formula & symmetry & system & theory & result \\
\hline
monoclinic In$_{6}$P$_{5}$Sb & Cm & [100] axis strained uniaxially by -0.5% & DFT-PBEsol & longest P bond length in the first coordination shell 2.595 Å; average Poisson strain 0.174 % \\
trigonal SnMgSeTe & P3m1 & - & DFT-PBE & lowest optical-branch frequency at the BZ center (negative for an imaginary mode) 50.09 cm^-1 \\